DFT (r2SCAN) gives tetragonal Zr2TiNb (space group P4/mmm) a max. atomic-sphere spin moment ms of 1.41 μ_B.

DFT (r2SCAN) predicts that monoclinic BaMnSi2S6 (space group C2/c) has a max. atomic-sphere spin moment ms of 4.37 μ_B.

r²SCAN+U predicts that triclinic FeV(PO4)2F2 (space group P-1) has a max. atomic-sphere spin moment ms of 4.06 μ_B.

DFT (r2SCAN) predicts that monoclinic PuFe2Si2 (space group C2/m) has a max. atomic-sphere spin moment ms of 4.78 μ_B.